First-principles data

- Cl6In2NpRb (space group R3, #146): r²SCAN+rVV10 magnetic moment on the neptunium atom 3.67 μ_B
- Ag2BaS4V (space group I222, #23): r2SCAN meta-GGA magnetic moment on the vanadium atom 0.96 μ_B, magnetic moment on the sulfur atom -0.03 μ_B
- CoFeIr2 (space group I-4m2, #119): r2SCAN meta-GGA magnetic moment on the iron atom 3.02 μ_B, magnetic moment on the cobalt atom 1.78 μ_B
- Bi2FeY6 (space group P-62m, #189): r²SCAN+rVV10 magnetic moment on the iron atom -2.77 μ_B
- Cl6Li2Pa (space group P42/mnm, #136): r2SCAN meta-GGA magnetic moment on the protactinium atom 0.93 μ_B
- CsO6PuRu (space group Imma, #74): r²SCAN+U magnetic moment on the plutonium atom 2.20 μ_B
- Fr2PuSe3 (space group C2/m, #12): r²SCAN+rVV10 magnetic moment on the plutonium atom 4.28 μ_B
- Na3Y3PaS8 (space group R-3m): r2SCAN meta-GGA magnetic moment on the protactinium atom 0.90 μ_B
- Sc3Y (space group Imm2, #44): r2SCAN meta-GGA magnetic moment on the yttrium atom 0.31 μ_B
- MnSc2 (space group I4/mmm, #139): r2SCAN meta-GGA magnetic moment on the scandium atom -0.51 μ_B, magnetic moment on the manganese atom 3.98 μ_B
- Sc6RuIn2 (space group P-62m): r2SCAN meta-GGA magnetic moment on the indium atom -0.06 μ_B
- K3WF7 (space group Cm): r²SCAN+U magnetic moment on the tungsten atom 1.00 μ_B
- NScZr3 (space group P21/c, #14): r2SCAN meta-GGA magnetic moment on the scandium atom 0.18 μ_B
- AcBaF8Rb2 (space group I-4m2, #119): r2SCAN meta-GGA magnetic moment on the fluorine atom 0.13 μ_B
- Ga5HfMn2 (space group I4/mmm, #139): r2SCAN meta-GGA magnetic moment on the hafnium atom -0.05 μ_B, magnetic moment on the manganese atom 3.24 μ_B
- UIr3 (space group Pm-3m): r2SCAN meta-GGA magnetic moment on the uranium atom 0.79 μ_B, magnetic moment on the iridium atom -0.12 μ_B
- EuFe6O34P8Rb7 (space group P-1, #2): r²SCAN+U magnetic moment on the europium atom 5.95 μ_B
- B2CeFe3 (space group Cmmm, #65): r2SCAN meta-GGA magnetic moment on the cerium atom -0.18 μ_B, magnetic moment on the boron atom -0.05 μ_B
- eta-Cu2OZr4: r2SCAN meta-GGA magnetic moment on the copper atom 0.04 μ_B
- O12Pu6V (space group P-1, #2): r²SCAN+U magnetic moment on the vanadium atom 1.59 μ_B
- CeS4Cl4 (space group P-1): r²SCAN+rVV10 magnetic moment on the cerium atom 0.49 μ_B
- Co8NiY3 (space group R-3m, #166): r2SCAN meta-GGA magnetic moment on the nickel atom 0.40 μ_B
- AmMo2O8Tl (space group P4/nnc, #126): r2SCAN meta-GGA magnetic moment on the americium atom 5.51 μ_B
- tetragonal GeMn3: r2SCAN meta-GGA magnetic moment on the germanium atom -0.08 μ_B